Calculated properties

Calculations on a vacuum-separated HfO2 (111) slab containing 8 cation layers and constructed from the monoclinic structure (space group P21/c) (H2O coverage of 4 per 49 Å² on each side) with r2SCAN+rVV10 (remark: not checked against measurements) yield a (d_1,2 − d_bulk)/d_bulk for cation planes numbered from the surface (mean over both sides of the slab) of 0.2 %, a (d_2,3 − d_bulk)/d_bulk for cation planes numbered from the surface (mean over both sides of the slab) of 0.2 %, a (d_3,4 − d_bulk)/d_bulk for cation planes numbered from the surface (mean over both sides of the slab) of 0.1 % and a (d_4,5 − d_bulk)/d_bulk for cation planes numbered from the surface (mean over both sides of the slab) of 0.1 %.
Calculations on a free-standing (100) film of 6 cation layers cut from monoclinic (P21/c) Hf0.5Zr0.5O2 (Hf and Zr in alternate planes, with 1 × (O replaced by 2 Cl) on each face per 27 Å² cell) with r2SCAN+rVV10 (remark: not checked against measurements) yield a (d_1,2 − d_bulk)/d_bulk for cation planes numbered from the surface (mean over both sides of the slab) of 0.2 %, a (d_2,3 − d_bulk)/d_bulk for cation planes numbered from the surface (mean over both sides of the slab) of 0.0 % and a (d_3,4 − d_bulk)/d_bulk for cation planes numbered from the surface (mean over both sides of the slab) of 0.0 %.
With r2SCAN+rVV10, we obtain for a vacuum-separated ZrO2 (-111) slab containing 8 cation layers and constructed from the monoclinic structure (space group P21/c) (bare surfaces) (remark: this method missed its lab check) a (d_1,2 − d_bulk)/d_bulk for cation planes numbered from the surface (mean over both sides of the slab) of 0.5 %, a (d_2,3 − d_bulk)/d_bulk for cation planes numbered from the surface (mean over both sides of the slab) of 0.1 %, a (d_3,4 − d_bulk)/d_bulk for cation planes numbered from the surface (mean over both sides of the slab) of 0.2 % and a (d_4,5 − d_bulk)/d_bulk for cation planes numbered from the surface (mean over both sides of the slab) of 0.1 %.